Simulation summary

crystal, system, theory, remark, ¹¹⁵In NMR quadrupolar coupling parameter C_Q [MHz]
amorphous In-Zn-O with In:Zn = 5:1, "In atom (bonded to 5 O at 2.06 to 2.21 Å) (the higher in coupling of 2 such), defect-free, quenched sample 5", LAK on r2SCAN geometries, "such values missed their lab check, which had only other elements; a learned potential made the glass", 220
amorphous In-Ga-O with In:Ga = 3:1, "In atom (bonded to 5 O at 2.04 to 2.31 Å), defect-free, quenched sample 7", r2SCAN with semicore states, "such values missed their lab check, which had only other elements; a learned potential made the glass; the sign means little, as η is near 1", -170